Formula & Symmetry & Theory & Average of the 6 shortest interatomic distances from the Bi site [Å] \\
\hline
monoclinic Bi$_2$Br$_4$ICl & Cm, #8 & HSE06+D3 & 2.883 \\
monoclinic Bi$_3$AsS$_2$Se$_4$ & Cm, #8 & r²SCAN+D3(BJ) & 2.892 \\
monoclinic In$_5$PBi$_2$Sb$_2$ & C2/m, #12 & PBEsol & 3.256 \\
monoclinic Ca$_2$LaBiO$_6$ & C2/m, #12 & r2SCAN & 2.108 \\
Bi2S3 & C2/m & r²SCAN+rVV10 & 2.850 \\